## dimerized (100) surface of Si₀.₅Ge₀.₅ with (2×1) periodicity and one chlorine atom adsorbed on each dimer atom, surface Ge atom (bonded to 2 Cl, Si and Ge; 2.1 Å below the adsorbate-free surface's top heavy atom) beside intact adsorbed O2, coverage 0.82 × 10¹⁴ cm⁻²
r2SCAN ΔSCF on r2SCAN+rVV10 geometries results
remark: one random arrangement of the alloy; a 3p hole stands in for the 3d one; at best metastable, as a reacted form is lower; a bond of the surface opens
initial-state component of the Ge 3d5/2 binding energy shift with respect to the substrate line: 1.50 eV